Computed values

PBE+U predicts that AuNi3O4 [P42mc, no. 105] has a magnetic moment of 0.0 μB/atom.
WC gives CoFeIrSi [F-43m, no. 216] a magnetic moment of 1.1 μB/atom.